DFT results

| Formula | Symmetry | Case | Theory | Remark | ⁶⁹Ga principal hyperfine coupling constant (smallest in magnitude) [MHz] | ⁶⁹Ga principal hyperfine coupling constant (second largest in magnitude) [MHz] | ⁶⁹Ga principal hyperfine coupling constant (largest in magnitude) [MHz] |
|---|---|---|---|---|---|---|---|
| β-gallium(III) oxide | C2/m | gallium vacancy defect (VGa), charge +1, spin 1, on the Ga site with 4 O at a mean 1.84 Å, about C1 symmetry, nucleus: Ga with 6 O at 1.91 to 2.17 Å, 4.48 Å from the atom with the most spin | HSE06 | a lower, rearranged state exists; the state is in doubt; the isotropic part lacks core polarization | -9.38 | -11.3 | -11.4 |